HSE06 run on Cr2NbC2 [R-3m, rhombohedral] finished: density of states within about 0.2 eV of the Fermi level = 0.679 states/eV per atom
rSCAN run on NbHf2VC4 [Pmmm, orthorhombic] finished: density of states within about 0.2 eV of the Fermi level = 0.377 states/eV per atom